Computed values

| compound | symmetry | system | functional | remark | result |
|---|---|---|---|---|---|
| 4H-CSi | P63mc | Mg substituting for Si next to S substituting for C (MgSi–SC), most stable geometry for each charge state | DD-r2SCAN | not checked against measurements | lowest principal elastic dipole moment at charge +1 and E_F = E_v (positive sign: defect expands the lattice) 13.7 eV; P_2 (principal elastic dipole components ordered P_1 ≤ P_2 ≤ P_3, positive = expansive), q = +1, E_F = E_VBM 24.0 eV; P_max(q = +1, E_F = E_VBM), largest eigenvalue of the elastic dipole tensor (positive = expansion) 29.9 eV |
| wurtzite BeO | P63mc | Li on Be's site next to a vacancy of O, in its lowest form at each charge | DD-r2SCAN | not checked against measurements | P_min (q = 0), lowest principal value of the elastic dipole tensor P_ij (P > 0 for expansion) 5.1 eV; second-largest principal component of the elastic dipole tensor for charge state 0 (positive if the defect expands the lattice) 6.3 eV; largest principal value of the elastic dipole tensor in charge state 0 (positive for lattice expansion) 7.0 eV |